Simulation summary

trigonal CV2 [P-3m1], -1% biaxial strain in the (11-20) plane by GGA-PBEsol → density of states within about 0.2 eV of the Fermi level 0.543 states/eV per atom, mean Fermi velocity 2.191 10⁵ m/s, energy relative to the unstrained cell 3.515 meV/atom, mean in-plane stress, positive in tension -5.333 GPa
tetragonal Ir2FeMo [P4/mmm], +2.4% uniaxial strain along [001], other dimensions held by optB86b-vdW → density of states within about 0.2 eV of the Fermi level 0.773 states/eV per atom, mean Fermi velocity 3.914 10⁵ m/s, energy relative to the unstrained cell 12.40 meV/atom, uniaxial stress, positive in tension 12.03 GPa
monoclinic Ta2SnSe4 [C2/m] by WC → density of states within about 0.2 eV of the Fermi level 0.421 states/eV per atom
tetragonal AgY4Mg3 [P4/mmm] by HSE06 hybrid DFT → density of states within about 0.2 eV of the Fermi level 0.682 states/eV per atom
rhombohedral IrCsF6 [R-3m] by vdW-DF-C09 (remark: doubtful: the average over energy may be far from the value at the Fermi level itself, and can even change the other way) → density of states within about 0.2 eV of the Fermi level 0.965 states/eV per atom
hexagonal Ni5Ir [P-62m], +0.75% biaxial strain in the (0001) plane by rMS-RPBEl → density of states within about 0.2 eV of the Fermi level 1.301 states/eV per atom, spin polarisation near the Fermi level -57.50 %, largest spin moment on one atom 0.805 μB
orthorhombic PtAgNi [Imma], at 4.5 GPa by r2SCAN meta-GGA → density of states within about 0.2 eV of the Fermi level 0.681 states/eV per atom, spin polarisation near the Fermi level -62.21 %, largest spin moment on one atom 0.830 μB
DyCu3B2 [P6/mmm] by GGA-PBEsol (remark: doubtful) → density of states within about 0.2 eV of the Fermi level 1.397 states/eV per atom
monoclinic MoTaY2CSi2 [Cm] by r2SCAN+rVV10 → density of states within about 0.2 eV of the Fermi level 0.353 states/eV per atom
Heusler GaCo2Fe, +1.6% biaxial strain in the (001) plane by r2SCAN+SOC → density of states within about 0.2 eV of the Fermi level 0.431 states/eV per atom, largest spin moment on one atom 2.927 μB, largest orbital moment on one atom, in size 0.041 μB
hexagonal Pt2NiCo [P-6m2] by SOGGA → density of states within about 0.2 eV of the Fermi level 1.251 states/eV per atom, spin polarisation near the Fermi level -68.80 %, largest spin moment on one atom 1.917 μB
tetragonal ditantalum boride [I4/mcm] by r2SCAN-L → density of states within about 0.2 eV of the Fermi level 0.462 states/eV per atom
rhombohedral Pb2Au2Mg2Sr [R-3m] by optB88-vdW → density of states within about 0.2 eV of the Fermi level 0.309 states/eV per atom
orthorhombic AlCoRu [Cmcm] by DFT-LDA → density of states within about 0.2 eV of the Fermi level 1.070 states/eV per atom, spin polarisation near the Fermi level -11.38 %, largest spin moment on one atom 1.350 μB
CuSnZn2O4 [Imm2], at 8 GPa by rev-vdW-DF2 → density of states within about 0.2 eV of the Fermi level 0.416 states/eV per atom
tetragonal PtVTi2N [P4/mmm], -1.5% biaxial strain in the (110) plane by r2SCAN meta-GGA → density of states within about 0.2 eV of the Fermi level 0.549 states/eV per atom, energy relative to the unstrained cell 8.874 meV/atom, mean in-plane stress, positive in tension -7.347 GPa
cubic TlPtMnTi [F-43m] by GGA-PBEsol (remark: doubtful) → density of states within about 0.2 eV of the Fermi level 1.160 states/eV per atom, mean Fermi velocity 2.401 10⁵ m/s, spin polarisation near the Fermi level -50.28 %, largest spin moment on one atom 2.907 μB
ZrNb3Si2 [Fmm2], +2% biaxial strain in the (010) plane by GGA-PBEsol → density of states within about 0.2 eV of the Fermi level 0.689 states/eV per atom, energy relative to the unstrained cell 13.85 meV/atom, mean in-plane stress, positive in tension 6.683 GPa
orthorhombic Ni2Co4WMo [Cmmm], +1.2% biaxial strain in the (010) plane by HSE12+SOC → density of states within about 0.2 eV of the Fermi level 0.331 states/eV per atom
ZrSi2 [Cmcm], at 15 GPa by mTASK → density of states within about 0.2 eV of the Fermi level 0.151 states/eV per atom
rhombohedral Ti5C4O [R-3m] by r2SCAN+D3(BJ) → density of states within about 0.2 eV of the Fermi level 0.387 states/eV per atom
tetragonal Al2Mg6Sr [P4/mmm], +0.75% biaxial strain in the (001) plane by DFT-LDA → density of states within about 0.2 eV of the Fermi level 0.400 states/eV per atom
tetragonal Mn2C [I4/mcm] by PBEsol+SOC → density of states within about 0.2 eV of the Fermi level 1.323 states/eV per atom, largest spin moment on one atom 0.650 μB, largest orbital moment on one atom, in size 0.005 μB
tetragonal cerium fluorosulfide [P4/nmm] by GGA-PBEsol (remark: doubtful) → density of states within about 0.2 eV of the Fermi level 2.315 states/eV per atom
tetragonal Mo4Ti3 [I4/mmm], +1.6% biaxial strain in the (001) plane by HSE06 hybrid DFT → density of states within about 0.2 eV of the Fermi level 0.741 states/eV per atom, energy relative to the unstrained cell 8.316 meV/atom, mean in-plane stress, positive in tension 5.351 GPa
monoclinic AuCoBa4 [C2/m] by HSE06 hybrid DFT → density of states within about 0.2 eV of the Fermi level 0.500 states/eV per atom
rock-salt scandium(III) nitride by TPSS → density of states within about 0.2 eV of the Fermi level 0.022 states/eV per atom
B2 PdMn [Pm-3m], -1% biaxial strain in the (111) plane by MS1 (remark: not the ground state) → density of states within about 0.2 eV of the Fermi level 0.522 states/eV per atom, spin polarisation near the Fermi level -41.21 %, largest spin moment on one atom 4.111 μB, energy relative to the unstrained cell 2.611 meV/atom, mean in-plane stress, positive in tension -2.873 GPa; vs experimental value: unstrained PdMn (CuAuI type, P4/mmm): ordered moment 4.4 μB (for Mn, 298 K, neutron diffraction)
hexagonal chromous sulfide [P63/mmc], -1.2% biaxial strain in the (0001) plane by GGA-PBEsol → density of states within about 0.2 eV of the Fermi level 0.731 states/eV per atom, mean Fermi velocity 2.742 10⁵ m/s, largest spin moment on one atom 2.265 μB, magnetocrystalline anisotropy (positive for an easy axis) -0.034 meV/atom, magnetocrystalline anisotropy per volume (positive for an easy axis) -0.412 MJ/m³, orbital moment of the most magnetic element -0.020 μB; vs experimental value: unstrained CrS (monoclinic, C2/c): ordered moment 3.4 μB (for Cr, neutron diffraction)
Fe5Pt2PdNi2 [P4/mmm] by MS-B86bl → density of states within about 0.2 eV of the Fermi level 0.621 states/eV per atom, spin polarisation near the Fermi level -48.52 %, largest spin moment on one atom 3.001 μB
Nb7Si [I4/mmm] by LAK → density of states within about 0.2 eV of the Fermi level 1.121 states/eV per atom
rhombohedral PtSnNbTe6 [R3], +1% biaxial strain in the (0001) plane by optB88-vdW (remark: doubtful) → density of states within about 0.2 eV of the Fermi level 0.476 states/eV per atom